Simulation summary

| Compound | Space group | Functional | m$_e$* [mₑ] |
|---|---|---|---|
| Na2PaPo3 | C2/m | r²SCAN+rVV10 | 15.00 |
| monoclinic Tl$_3$Pm$_2$HoSe$_6$ | C2/m | r²SCAN+rVV10 | 0.78 |
| tetragonal Ra$_2$HfSe$_4$ | I4/mmm | r²SCAN+rVV10 | 0.25 |
| monoclinic Sn$_2$OF$_2$ | C2/m | r²SCAN+rVV10 | 1.30 |
| Sr2Cu2ThSe5 | C2/m | r²SCAN+rVV10 | 0.54 |
| rhombohedral NaNi$_2$RuO$_6$ | R3 | r²SCAN+U | 4.40 |
| orthorhombic ordered Cs$_{0.25}$Rb$_{0.75}$Cl | Cmmm | r²SCAN+rVV10 | 0.43 |
| monoclinic CuFe$_3$(PO$_4$)$_4$ | Pm | r²SCAN+U | 3.90 |